Calculated properties

Within HSE, anti-Ruddlesden–Popper Bi$_2$Ca$_4$O (uniaxial strain ε = +0.5% along [100]) is found to have a calculated smallest direct gap of 1.792 eV, an orientationally averaged effective hole mass (harmonic average) of 0.213 mₑ, an E$_{strained}$ − E$_{unstrained}$ of 0.143 meV per atom and a uniaxial stress (+ tensile, − compressive) of 0.423 GPa.